{"formula": "Ca5MnP4", "sg": "Cm", "case": "(010) surface, 8.1 Å film", "xc": "HSE06", "remark": "not the ground state", "EA [eV]": 2.8}
{"formula": "WN2", "sg": "P6422", "case": "(10-11) surface, 11.9 Å film", "xc": "HISS+SOC", "EA [eV]": 4.6}
{"formula": "stannite Cu2CdSiTe4", "case": "(100) surface plane, thickness t = 12.2 Å", "xc": "r2SCAN", "EA [eV]": 4.7}
{"formula": "monoclinic BaPdO3", "sg": "C2/m", "case": "(010) surface plane, thickness t = 8.4 Å", "xc": "r2SCAN", "EA [eV]": 4.0}
{"formula": "trigonal BaIrAlO6", "sg": "P312", "case": "(11-20) surface plane, thickness t = 10.1 Å", "xc": "r2SCAN", "EA [eV]": 5.7}
{"formula": "orthorhombic BaCaSi", "sg": "Pnma", "case": "(100) surface plane, thickness t = 12.7 Å", "xc": "PBEsol", "EA [eV]": 2.7}
{"formula": "orthorhombic Bi2SSe2", "sg": "Pnma", "case": "(010) surface plane, thickness t = 8.1 Å", "xc": "HSE06", "EA [eV]": 3.8}
{"formula": "BaSrSi", "sg": "Pnma", "case": "(100) surface, 4.2 Å film", "xc": "HISS+SOC", "EA [eV]": 1.9}